rhombohedral YLuN$_2$ [No. 166] was studied in DD-r2SCANH with spin-orbit coupling, where its computed band gap equals 0.88 eV.
Within r²SCAN, Ba3Bi2O6 [I4/mmm] is found to have a computed band gap of 0.73 eV.